1. low-density amorphous InGaZnO4 (5.24 g/cm³), O atom (bonded to 2 In and 1 Zn; 3.25 Å from the defect) at an O vacancy (charge 0; the missing O was bonded to 2 Ga and 1 Zn; nearest metals Zn at 1.5 Å, Ga at 1.5 Å, Ga at 2.6 Å, In at 3.3 Å and In at 3.8 Å): LAK on r2SCAN geometries (remark: such values missed their lab check; a learned potential made the glass; includes a lasting rearrangement of the glass) nuclear quadrupole coupling constant C_Q of ¹⁷O 3.28 MHz